First-principles data

Formula; Symmetry; Functional; Calculated E_gap [eV]; expt.
orthorhombic SrH2; -; HSE06; 4.13; -
monoclinic Mg2ZnTe3; Cc; HSE06; 2.93; -
rhombohedral NaInS2; R-3m; r2SCAN+rVV10; 2.29; band gap = 2.3 eV
orthorhombic Co2Ge3O8; Pmn21; r2SCAN+U; 2.73; -
orthorhombic BaFe2O4; Cmc21; HSE06; 4.68; -
Mg2SnSiN4; I-42m; G0W0 with spin-orbit coupling; 3.09; -
tetragonal BeCdGe2Sb4; I-4; HSE06; 0.45; -
BiZr2O2; I4/mmm; r2SCAN; 0.00; -